Calculated properties

compound & space group & case & method & volume [Å³/atom] \\
\hline
gamma′-Ni3Al & Pm-3m & - & SevenNet-0 (machine-learned potential) & 11.2 \\
ZnCo2Er3 & P4/mmm, #123 & - & DFT (PBEsol) & 18.5 \\
GeSi7 & R-3m & - & PET-OMat-S (machine-learned potential) & 20.8 \\
Y6Mg2N & Fm-3m, #225 & under biaxial strain of -1.6% in the (001) plane & MACE-MPA-0 (machine-learned potential) & 26.4 \\